With r2SCAN meta-GGA, we obtain for ordered In0.8Al0.2P0.4Sb0.6(010) (#44) (6.6 Å thick film) an electron affinity of 4.6 eV. With DFT-LDA, we obtain for Zr4NiGa (P4/mcc) a density of states within about 0.4 eV of the Fermi level of 1.282 states/eV per atom. Calculations on the (100) face of strontium platinum germanide (SrPtGe3) (#107) (4.5 Å thick film) with PET-OMat-S (machine-learned potential) yield a surface energy of 0.6 J/m2. With r2SCAN meta-GGA, we obtain for the Bi_{Sn} defect in zirconium tin oxide (Zr3SnO8) (#215) (1/4 substitution) a lattice constant a of 5.146 Å, a mean distance from the doped site to its 4 nearest neighbours of 2.110 Å and a change in volume per atom of 1.018 %. Calculations on the Sb_{Si} defect (site 3 of 4) in titanium nickel silicide (TiNi3Si4) (#26) (x_Sb = 12.5%) with r2SCAN meta-GGA yield a lattice constant a of 3.060 Å, a lattice constant b of 12.36 Å, a lattice constant c of 5.680 Å, a mean distance from the doped site to its 10 nearest neighbours of 2.721 Å and a change in volume per atom of 5.992 %. With HSE06 hybrid DFT, we obtain for the (001) face of molybdenum germanide (Mo2Ge3) (#12) (8.0 Å thick film) a work function of 4.7 eV. With r2SCAN meta-GGA, we obtain for the neutral Cu_{In} defect (next to 12 Cu and 4 In) in HfCu8In3 intermetallic (#1) (36-atom supercell) a density of states within about 0.4 eV of the Fermi level of 0.233 states/eV per atom. Calculations on AuCu4Mg2Zn2 (Imm2) with DFT (PBEsol) yield a density of states within about 0.4 eV of the Fermi level of 0.290 states/eV per atom and an energy of mixing from AuCu4Zn4 and AuCu4Mg4 in the I4/mmm structure of -15.16 meV/atom. With HISS, we obtain for a thin film exposing the (11-20) face of ordered Ga0.75Al0.25P0.25Sb0.75 (slab thickness of about 8 Å, surface indexed in the ordered cell) (remark: doubtful: this k-mesh is coarse for a metal) an ionization potential of 5.4 eV. Calculations on BaIr intermetallic (#166) with DFT (PBEsol) yield a volume of 36 Å³/atom. With HSE06 hybrid DFT, we obtain for the (100) surface of Sc2InN3 (P4/nmm) (9.6 Å film) an ionization potential of 3.9 eV. With TASK, we obtain for N substituting for O (next to 2 H) in H2FePO5 (C2/c) (5% N) (remark: not the ground state; doubtful) a computed widest gap near the Fermi level of 1.022 eV.